At the HSEsol level, the (100) surface of BaLi2SiTe4 (space group No. 121) (11.2 Å film) shows a theoretical band gap of 1.94 eV.

According to r²SCAN+D3(BJ)-ATM, Sc4PdZnGa2 (space group R-3m) has a theoretical band gap of 0.00 eV.

According to HSE06, a sheet of InCl3 has a theoretical band gap of 5.40 eV.

At the r2SCAN level, AgBa5 (space group No. 123) shows a theoretical band gap of 0.00 eV.

According to mBEEF, Ir3Nb2Mg (space group No. 123) has a theoretical band gap of 0.00 eV.

According to HSE06, ordered CsCl0.75Br0.25 (space group No. 139) has a theoretical band gap of 5.72 eV.

At the LDA level, the (010) surface of HgCd3S3Se (space group No. 8) (10.4 Å film) shows a theoretical band gap of 1.38 eV.

According to HSE06, the (110) surface of PtCaP (space group No. 26) (3.8 Å film) has a theoretical band gap of 0.94 eV.

According to HISS, the (100) surface of KPbF2Br (space group Cmcm) (5.9 Å film) has a theoretical band gap of 5.40 eV.

At the HSE06 level, a (100)-oriented slab of AgMgSr6 (about 9 Å thick ({110} on the underlying tetragonal axes), with Cd for the outermost Mg) shows a theoretical band gap of 0.00 eV.

At the LDA level, Ag4CoSc5 (space group No. 123) shows a theoretical band gap of 0.00 eV.

According to HSE06, a sheet of CrClBr2 (space group C2/m) (1 layer) has a theoretical band gap of 3.28 eV.